According to RPBE, cryolite-type Na3ScCl6 (010) (film thickness 14.4 Å) (remark: doubtful: it includes the strain energy of another functional's geometry) has a surface energy of 0.2 J/m2.
As measured, the (110) surface of GaP (F-43m) has a surface energy of 0.94 J/m² ((110) face, fracture energy, fracture experiments). According to DFT-PBE, the (110) surface of zinc-blende GaP [F-43m] (3.9 Å film) has a surface energy of 0.6 J/m2.
At the CHGNet 0.3.0 (machine-learned potential) level, the (010) surface of HfZrO4 [P21/m] (7.1 Å film) shows a surface energy of 0.7 J/m2.
At the MACE-MPA-0 (machine-learned potential) level, orthorhombic sodium metatantalate (001) [Pnma] (film thickness 8.2 Å) shows a surface energy of 1.1 J/m2.
According to DFT-PBEsol, fct iron platinum (101) (film thickness 6.5 Å) has a surface energy of 2.1 J/m2.
According to DFT-PBEsol, the (11-20) surface of NiPt [R-3m] (9.3 Å film) (remark: doubtful: it includes the strain energy of another functional's geometry) has a surface energy of 2.7 J/m2.
At the DFT-PBE level, the (11-20) surface of NiAs-type PtSb [P63/mmc] (6.3 Å film) shows a surface energy of 0.7 J/m2.
As measured, Fe (Im-3m) has a mean surface energy of 2.1 J/m² (generally measured just below the melting point). At the WC level, bcc elemental iron (001) [Im-3m] (film thickness 8.4 Å) (remark: doubtful: it includes the strain energy of another functional's geometry) shows a surface energy of 3.1 J/m2.
At the PBE+D3 level, tetragonal AgCuZn2 (110) [P4/mmm] (film thickness 6.4 Å) (remark: doubtful: it includes the strain energy of another functional's geometry) shows a surface energy of 1.6 J/m2.
At the DFT-PBEsol level, orthorhombic TaNi3 (100) [Pmmn] (film thickness 4.3 Å) (remark: doubtful: it includes the strain energy of another functional's geometry) shows a surface energy of 2.8 J/m2.
At the DFT-PBE level, orthorhombic ordered Zr0.5Ti0.5Si (100) [Pmn21] (film thickness 7.4 Å) (remark: doubtful: it includes the strain energy of another functional's geometry) shows a surface energy of 1.9 J/m2.
According to DFT-r2SCAN, wurtzite cadmium(II) selenide (10-10) (film thickness 18.6 Å) (remark: doubtful: it includes the strain energy of another functional's geometry) has a surface energy of 0.3 J/m2.
At the DFT-r2SCAN level, orthorhombic ordered In0.5Ga0.5Sb (100) [Pmn21] (film thickness 8.8 Å) (remark: doubtful: it includes the strain energy of another functional's geometry) shows a surface energy of 0.4 J/m2.
According to DFT-PBEsol, a (111) slab of vacancy-ordered double perovskite cesium hexaiodoplatinate(IV) (film thickness 19.5 Å) has a surface energy of 0.1 J/m2.
According to DFT-PBE, orthorhombic La2SnS5 (100) [Pbam] (film thickness 4.0 Å) has a surface energy of 0.4 J/m2.
At the PET-MAD-S 1.6 (machine-learned potential) level, the (001) surface of TaFeP [Pnma] (10.3 Å film) shows a surface energy of 3.1 J/m2.
According to r²SCAN+D4, rhombohedral ordered Hg0.5Zn0.5Te (11-20) [R3m] (film thickness 8.9 Å) (remark: doubtful: it includes the strain energy of another functional's geometry) has a surface energy of 0.3 J/m2.
According to DFT (LDA), rhombohedral TiAlC2 (10-10) [R-3m] (film thickness 4.4 Å) (remark: doubtful: it includes the strain energy of another functional's geometry) has a surface energy of 2.6 J/m2.
According to PET-MAD-S 1.6 (machine-learned potential), a (100) slab of tetragonal tetrapalladium sulfide (Pd4S) [P-421c] (film thickness 7.7 Å) has a surface energy of 1.4 J/m2.
At the DFT-PBE level, rhombohedral ordered CdSe0.2Te0.8 (010) [R3m] (film thickness 6.8 Å) (remark: doubtful: it includes the strain energy of another functional's geometry) shows a surface energy of 0.3 J/m2.
At the MACE-MPA-0 (machine-learned potential) level, a (110) slab of gupeiite (triiron silicide) (film thickness 3.9 Å) shows a surface energy of 2.2 J/m2.
At the DFT-PBEsol level, orthorhombic Sr4MgZnN4 (100) [Cmmm] (film thickness 5.4 Å) shows a surface energy of 0.5 J/m2.
According to DFT-PBEsol, monoclinic GeSiAs2O (010) [Cc] (film thickness 12.7 Å) has a surface energy of 0.4 J/m2.
According to PET-MAD-S 1.6 (machine-learned potential), rhombohedral GaTaC2 (11-20) [R3m] (film thickness 8.6 Å) has a surface energy of 2.1 J/m2.